formula; symmetry; case; functional; remark; result
wurtzite aluminum nitride; P6_3mc; P substitutional on Al (P_{Al}); DD-RSH-CAM; -; "transition level above valence band (+2/0) 4.65 eV; transition level below conduction band (+2/0) 1.75 eV; transition level above valence band (0/-2) 5.33 eV; transition level below conduction band (0/-2) 1.07 eV"
isolated molybdenum adatom on an unsupported 2H-MoTe2 monolayer; -; -; HSE; "the defect holds the carrier little better than the perfect sheet does; the same atoms are lower as another defect; a charge is only barely stable; such values missed their lab check"; "transition level above valence band (0/-1) 1.49 eV; transition level below conduction band (0/-1) 0.08 eV; transition level relative to the vacuum level (0/-1) -3.73 eV"
zincblende cadmium sulfide; -; Sb substitutional on Cd (Sb_{Cd}); r2SCAN with HSE06 band edges; "a charge may not be stable; an unsure finite-size correction"; "transition level above valence band (+3/+2) 0.19 eV; transition level below conduction band (+3/+2) 1.91 eV"
HfO2; Pca21; interstitial As; G0W0@r2SCAN + r2SCAN relaxation energies; "a lower state may be missing; not converged with the cell's size; an unsure finite-size correction; the host's gap may be too narrow; not checked against measurements"; transition level above valence band (+5/+3) 1.89 eV